Q: What does DFT-r2SCAN give for Sb at a Σ = 19 (116)[1-10] symmetric tilt GB in body-centred cubic Mo (Mo substitutional site, 1.6 Å off the boundary plane, 1 solute/0.61 nm²) (remark: this method missed its lab check)?
A: The dopant or impurity segregation energy, bulk Mo substitutional site as zero (negative if trapped) is -1.21 eV.